At the PBE level, Al₄NbSb₄Sc₂V (space group C222, #21) (under biaxial strain of -1.6% in the (010) plane) shows a density of states within about 0.4 eV of the Fermi energy of 0.539 states/eV per atom.
At the rSCAN level, NbO₈Si₂Zr (space group P1, #1) (in the ZrTiSi₂O₈ lattice) (remark: doubtful) shows a density of states within about 0.4 eV of the Fermi energy of 0.351 states/eV per atom.
At the PBE level, Fe9PtSn2 (space group Cmmm) (+3.6% uniaxial strain along [100]) shows a density of states within about 0.4 eV of the Fermi energy of 0.866 states/eV per atom, a spin polarisation in the vicinity of the Fermi level of -38.81 % and a highest spin moment of any atom of 2.383 Bohr magnetons.
At the r²SCAN level, AsPt (space group P6₃/mmc, #194) shows a density of states within about 0.4 eV of the Fermi energy of 0.467 states/eV per atom.
At the PBE level, SSeV (space group P6̄m2, #187) shows a density of states within about 0.4 eV of the Fermi energy of 0.451 states/eV per atom, a spin polarisation in the vicinity of the Fermi level of -14.23 % and a highest spin moment of any atom of 1.046 Bohr magnetons.
According to SCAN, Pt₆Si₅ (space group P2₁/m, #11) (-3% uniaxial strain parallel to [010]) has a density of states within about 0.4 eV of the Fermi energy of 0.142 states/eV per atom.
At the PBEsol level, Au₁₀BiIn (space group C2, #5) shows a density of states within about 0.4 eV of the Fermi energy of 0.296 states/eV per atom.
According to revPBE, HfO₄Ta (space group P2₁/c, #14) (remark: doubtful) has a density of states within about 0.4 eV of the Fermi energy of 0.471 states/eV per atom.
According to LDA, Ti3Ta2NbC6 (space group P3m1) has a density of states within about 0.4 eV of the Fermi energy of 0.293 states/eV per atom.
According to AM05, Al₈Pd₄Th (space group I4/mmm, #139) has a density of states within about 0.4 eV of the Fermi energy of 0.341 states/eV per atom.
At the PBEsol level, CoNi₃Si₆Ti₂ (space group Amm2, #38) (uniaxial strain ∥ [001]: +3%, transverse dimensions constant) shows a density of states within about 0.4 eV of the Fermi energy of 0.340 states/eV per atom and a uniaxial stress (tension positive) of 6.535 GPa.
At the PBEsol level, Co₆Ga₂Mn₃Sb (space group P3̄m1, #164) shows a density of states within about 0.4 eV of the Fermi energy of 0.522 states/eV per atom and a highest spin moment of any atom of 3.053 Bohr magnetons.